Calculated properties

With PBEsol on HSE06 geometries, we obtain for a Si vacancy (charge 0; 2.1 Å into the Si from the interface; nearest its centre are Si at 1.3 Å, Si at 2.1 Å and Si at 2.2 Å) in a stack of SiO2/Si(001) under 1.5% biaxial compressive strain (remark: atoms' shifts narrowly missed their lab check; one small model of the interface) an initial-state Si 2p binding-energy shift caused by the defect (one atom 3.9 Å from the defect's centre, the higher in value of 2 sorts there) of 0.06 eV, an initial-state O 1s binding-energy shift caused by the defect (one atom 4.0 Å from the defect's centre) of -0.09 eV, an initial-state Si 2p binding-energy shift caused by the defect (one atom 4.0 Å from the defect's centre, the lower in value of 2 sorts there) of -0.17 eV, an initial-state Si 2p binding-energy shift caused by the defect (one atom 4.0 Å from the defect's centre, the higher in value of 2 sorts there) of -0.02 eV and an initial-state Si 2p binding-energy shift caused by the defect (one atom 4.1 Å from the defect's centre) of 0.09 eV.